hybrid DFT (HSE06) gives antifluorite Na2S [Fm-3m] (at 6 GPa) a computed band gap Eg of 4.1 eV.
DFT-PBEsol gives TaVC2 [P3m1, #156] (in the TaSiC2 lattice) a computed band gap Eg of 0.0 eV.
PW91 predicts that rock-salt MgSe [Fm-3m] (at 6 GPa) has a computed band gap Eg of 1.9 eV. In experiments on MgSe (zinc blende, F-43m) at ambient pressure, the band gap is 4.05 eV (300 K).
PW91 predicts that Au [Fm-3m] (-1% biaxial strain in the (001) plane) has a computed band gap Eg of 0.0 eV. Experimentally, unstrained Au (Fm-3m) has a band gap of 0 eV (a metal, no gap).